amorphous SiO2 sandwiched between Mo(110) electrodes with 1.8 additional O atoms/nm², O atom (bonded to 2 Si at 1.62 to 1.72 Å and 1 Mo at 2.42 Å; 2.3 Å into the amorphous SiO2 from the electrode's outer plane) in a stack by r²SCAN ΔSCF (remark: atoms' shifts narrowly missed their lab check; one small model of the interface; the stack has a lower, rebuilt form; the oxide's binding energies are probably too high) -> core-level O 1s binding energy (from the Fermi level, calibrated to one measured line) 532.38 eV
the gas-phase reaction In(OEt) → In + OEt by a collision-limit estimate on PBE0-D3(BJ) (remark: not checked against measurements; spin-orbit coupling is treated only roughly) -> log10 of an upper bound on the high-pressure rate constant in s⁻¹ (200 °C) -18.3, log10 of an upper bound on the high-pressure rate constant in s⁻¹ (300 °C) -12.2, log10 of an upper bound on the high-pressure rate constant in s⁻¹ (400 °C) -7.9
a-In–Ga–Zn–O with cation ratio In:Ga:Zn = 3:1:2, O atom (bonded to 1 In and 3 Zn; 3.86 Å from the defect) at an O vacancy holding two H (charge +2; as one H on metal and a hydroxyl; the missing O was bonded to 2 In and 1 Ga; nearest metals Ga at 1.8 Å, In at 2.2 Å, In at 2.4 Å, Ga at 3.4 Å and Zn at 3.5 Å) by DFT (r2SCAN) (remark: such values missed their lab check; a learned potential made the glass; the sign means little, as η is near 1) -> quadrupole coupling C_Q of ¹⁷O 2.71 MHz, field-gradient asymmetry η 0.99
a-InGaZnO4 (low density, 5.24 g/cc), Ga atom (bonded to 4 O; 3.94 Å from the defect) at interstitial H (charge -1; as a hydroxyl; nearest metals Zn at 2.4 Å, Zn at 2.4 Å, Ga at 2.7 Å, In at 3.0 Å and Zn at 3.4 Å) by DFT (r2SCAN) (remark: not checked against measurements; a learned potential made the glass; metals trap two of the electrons, and in HSE06 such forms are almost never as stable as charge +1; includes a lasting rearrangement of the glass; without the cell's charged background, about 0.2 eV higher per unit of positive charge; with the core hole its sign may differ) -> initial-state Ga 1s binding-energy shift (relative to its element's mean in the defect-free film) -0.28 eV, initial-state Ga 1s binding-energy shift (relative to the same atom without the defect) 0.02 eV
D022 Pd3Ta (I4/mmm), r2SCAN-optimized geometry by DFT (r2SCAN) -> product ρλ of resistivity and mean free path (constant mean free path, along a) 13.8 ×10⁻¹⁶ Ω m², product ρλ of resistivity and mean free path (constant mean free path, along c) 17.9 ×10⁻¹⁶ Ω m², product ρλ of resistivity and mean free path (constant mean free path, from the conductivity's mean over directions) 15.0 ×10⁻¹⁶ Ω m²
third TS of OH⁻-induced Si–N bond scission in aqueous Si(NH2)3-NHSiH3 (a molecular model of silicon nitride), 3 further explicit waters, etchant at 1 mol/L, associative path; at this point: Si-N breaks by ωB97M-V/SMD//B3LYP-D4 -> Si-N Wiberg bond order (bond to the leaving group) 0.19, intrinsic atomic orbital charge on the central Si 1.75 e, intrinsic atomic orbital charge on the leaving N -1.00 e
Si(OEt)4 adsorbed on bare rutile TiO2(110), coverage 0.87 per nm², reacted: split into SiC6H15O3 (on O and Ti) and C2H5O (on Ti), 1 Si-O bond opened by RPBE-D3//r²SCAN+rVV10 (remark: not checked against measurements; depends on the slab's thickness; other products may be lower) -> reactive adsorption energy from the gas (negative if exothermic) -2.51 eV
Sc-substituted polar orthorhombic HfO2 with Sc on 6.25% of cation sites and 1.56% of the O sites vacant to compensate it, (001) film, +3% biaxial strain, Hf30Sc2O63 SQS cell, single domain, axis 1 = long axis, axis 3 ∥ P (fluorite reference) by r²SCAN+rVV10 (remark: not checked against measurements) -> elastic constant C44 82 GPa, elastic constant C55 54 GPa, elastic constant C66 92 GPa
bare Ru(0001), surface Ru atom (bonded to 9 Ru, and to Hf of the adsorbate; 0.1 Å below the adsorbate-free surface's top heavy atom) beside intact adsorbed Hf(OMe)4, coverage 0.99 per nm² by r²SCAN ΔSCF on r²SCAN+rVV10 geometries (remark: its lab check passed, but had no case like this) -> core-level Ru 3d5/2 binding energy (from the Fermi level, calibrated to one measured line) 279.48 eV, core-level Ru 3d5/2 binding-energy shift (relative to the substrate's own line) -0.51 eV, initial-state part of the Ru 3d5/2 shift (relative to the substrate's own line) -0.57 eV, final-state (screening) part of the Ru 3d5/2 shift (relative to the substrate's own line) 0.06 eV
phosphorus–tantalum neutral-atom pair in isolation, lowest state found, E(AB) − E(A) − E(B) by scalar-relativistic Hartree-Fock (remark: not checked against measurements; lacks spin-orbit coupling, which matters here) -> interaction energy (0.9 Å apart) 197.8 eV, interaction energy (1 Å apart) 126.1 eV, interaction energy (1.1 Å apart) 80.68 eV, interaction energy (1.2 Å apart) 52.31 eV, interaction energy (1.3 Å apart) 33.99 eV, interaction energy (1.4 Å apart) 22.18 eV
W vacancy in a stack of amorphous Al2O3 between W(110) electrodes with 6.2 more O per nm², at interface 1 in the electrode's terminating plane, bound to 2 O + 6 W, defect density 8.8×10¹³ per cm² by DFT (r2SCAN) (remark: one site in one model; includes a wider rearrangement of the stack; not checked against measurements) -> formation energy at the electrode's Fermi level (against bcc W) 1.16 eV
amorphous HfO2 with 6.7 OH per nm², reaction OH* + PhPO3H2 → C6H6O3P* + H2O (with further changes of bonds; PhPO3H2 = phenylphosphonic acid), 1.19 nm² cell by r²SCAN+rVV10 (remark: one patch of a glass that a learned potential made; other bonds change too) -> length of the new Hf-O bond in the product 2.07 Å